| Compound | Symmetry | System | Method | Remark | Result |
|---|---|---|---|---|---|
| polar orthorhombic (Pca21) ZrO2 with Mg on 6.25% of the cation sites and Mo on 6.25% of the cation sites | - | stress-free, one quasi-random Zr28Mg2Mo2O64 cell | r2SCAN+rVV10 | - | calculated density 5.900 g/cm^3; effective polar phonon frequency 294 cm⁻¹ |
| solid Tb(C5Me5)2(allyl) | - | molecular crystal, space group I-4, 4 formula units per primitive cell | rev-vdW-DF2 | - | crystal density 1.476 g/cm^3; lattice constant a 22.502 Å; lattice constant c 8.361 Å |
| Ir | Fm-3m | Pd randomly substituted for Ir, 2.9 per 100 lattice sites | PBEsol | - | theoretical density 22.3 g/cm^3; (V − V_perfect)/V_perfect at equal number of lattice sites (uncertainty ≥ 0.5 pp) 0.1 % |
| solid Y(C15H26NSi)(C4H14NSi2)2 (C15H26NSi has SMILES Cc1c(C)c(C)[c-]([Si](C)(C)N2CCCC2)c1C, C4H14NSi2 has SMILES C[SiH](C)[N-][SiH](C)C) | - | molecular crystal, space group P21/c, 4 formula units per primitive cell | rev-vdW-DF2 | - | crystal density 1.248 g/cm^3; lattice parameter (unique axis) 19.038 Å |
| non-crystalline Ni48Al12O40 | - | melt-quenched, begun with parallel moments | PBEsol | its elements have begun to separate, so it may depend on the cell's size; a learned potential made the glass | mass per unit volume 5.79 g/cm^3 |
| polar orthorhombic (Pca21) HfO2 with Na on 6.25% of the cation sites and compensating vacancies on 4.69% of the O sites | - | stress-free, one quasi-random Hf30Na2O61 cell | r2SCAN+rVV10 | - | calculated density 9.942 g/cm^3; effective polar phonon frequency 273 cm⁻¹ |
| cation-codoped polar orthorhombic HfO2 containing Ba (6.25% of cation sites) and W (6.25% of cation sites) | - | stress-free, one quasi-random Hf28Ba2W2O64 cell | r2SCAN+rVV10 | - | calculated density 10.143 g/cm^3; effective polar phonon frequency 274 cm⁻¹ |
| Ta | Im-3m | In randomly substituted for Ta, 3.0 per 100 lattice sites | PBEsol | - | theoretical density 16.9 g/cm^3; (V − V_perfect)/V_perfect at equal number of lattice sites (uncertainty ≥ 0.5 pp) 0.6 % |
| NiSi | Pnma | Al randomly substituted for Si, 3.1 per 100 lattice sites, or 6% of the Si sites | PBEsol | - | theoretical density 6.07 g/cm^3; (V − V_perfect)/V_perfect at equal number of lattice sites (uncertainty ≥ 0.5 pp) 0.3 % |
| solid W(C8H10O2)(CO)3 (C8H10O2 has SMILES COc1cccc(OC)c1) | - | molecular crystal, space group Pnma, 8 formula units per primitive cell, hypothetical packing copied from the Cr analogue | rev-vdW-DF2 | - | crystal density 2.392 g/cm^3; lattice constant along the shortest cell axis 11.871 Å; intermediate lattice parameter 13.680 Å; longest lattice parameter 13.888 Å |
| Al3Sc | Pm-3m | F atoms randomly occupying interstitial sites, 2.9 per 100 lattice sites | PBEsol | the interstitials may not be on their most stable site | theoretical density 3.07 g/cm^3; (V − V_perfect)/V_perfect at equal number of lattice sites (uncertainty ≥ 0.5 pp) 2.1 % |
| monoclinic (P21/c) ZrO2 with Y on 6.25% of the cation sites and W on 3.12% of the cation sites | - | stress-free, one quasi-random Zr29Y2WO64 cell | r2SCAN+rVV10 | - | calculated density 5.943 g/cm^3; effective polar phonon frequency 341 cm⁻¹ |
| Al | Fm-3m | randomly placed Ga atoms on Al sites, 5.8 per 100 lattice sites | PBEsol | - | theoretical density 3.02 g/cm^3; (V − V_perfect)/V_perfect at equal number of lattice sites (uncertainty ≥ 0.5 pp) 0.0 % |
| ZrN | Fm-3m | randomly placed Mo atoms on Zr sites, 12.0 per 100 lattice sites, or 24% of the Zr sites | PBEsol | - | theoretical density 7.78 g/cm^3; (V − V_perfect)/V_perfect at equal number of lattice sites (uncertainty ≥ 0.5 pp) -3.9 % |
| solid Ti(C15H39N4Si3)(NHtBu) (C15H39N4Si3 has SMILES C[Si](C)(C)[N-]CCN(CC[N-][Si](C)(C)C)CC[N-][Si](C)(C)C) | - | molecular crystal, space group Cc, 2 formula units per primitive cell, hypothetical packing copied from the Zr analogue, an ordered model of a disordered crystal | rev-vdW-DF2 | - | crystal density 1.161 g/cm^3; lattice parameter (unique axis) 20.200 Å; frequency of the lowest optical mode at the Γ point 12 cm⁻¹ |
| solid Ta(iPr-amd)(C5Me5)(NtBu) | - | molecular crystal, space group P212121, 4 formula units per primitive cell | rev-vdW-DF2 | - | crystal density 1.505 g/cm^3; lattice constant along the shortest cell axis 9.036 Å; intermediate lattice parameter 14.744 Å; longest lattice parameter 17.514 Å |
| polar orthorhombic (Pca21) Hf0.5Zr0.5O2 with C on 3.12% of the anion sites and compensating vacancies on 3.12% of the O sites | - | stress-free, one quasi-random Hf16Zr16C2O60 cell | r2SCAN+rVV10 | - | calculated density 8.172 g/cm^3; effective polar phonon frequency 301 cm⁻¹ |
| solid Pr(C5H4SiMe3)3 (C5H4SiMe3 has SMILES C[Si](C)(C)c1cc[cH-]c1) | - | molecular crystal, space group Pbca, 8 formula units per primitive cell | rev-vdW-DF2 | - | crystal density 1.399 g/cm^3; lattice constant along the shortest cell axis 8.282 Å; intermediate lattice parameter 21.843 Å; longest lattice parameter 29.022 Å |
| am-Al2O3 | - | - | r2SCAN+rVV10 | a learned potential made the glass | ρm 3.18 g/cm^3 |
| Al2La | Fd-3m | randomly placed Al vacancies, 5.9 per 100 lattice sites, or 9% of the Al sites | PBEsol | - | theoretical density 4.83 g/cm^3; (V − V_perfect)/V_perfect at equal number of lattice sites (uncertainty ≥ 0.5 pp) -1.2 % |
| solid Cr(C5Me5)(C6H10)(NO) (C6H10 has SMILES C=C(C)C(=C)C) | - | molecular crystal, space group P21/c, 4 formula units per primitive cell | rev-vdW-DF2 | - | crystal density 1.313 g/cm^3; lattice parameter (unique axis) 23.485 Å |
| RuAl | Pm-3m | randomly placed Ru atoms on Al sites, 11.8 per 100 lattice sites, or 24% of the Al sites, begun with parallel moments | PBEsol | - | theoretical density 9.07 g/cm^3; (V − V_perfect)/V_perfect at equal number of lattice sites (uncertainty ≥ 0.5 pp) 1.0 % |
| solid C2H9B3Cl2N4 (SMILES CN(C)B1NB(Cl)NB(Cl)N1) | - | molecular crystal, space group P-1, 4 formula units per primitive cell | rev-vdW-DF2 | - | crystal density 1.474 g/cm^3; frequency of the lowest optical mode at the Γ point 33 cm⁻¹ |
| solid Pr(C13H23)3 (C13H23 has SMILES C=C(C=C([CH2-])C(C)(C)C)C(C)(C)C) | - | molecular crystal, space group P-1, 2 formula units per primitive cell | rev-vdW-DF2 | - | crystal density 1.221 g/cm^3 |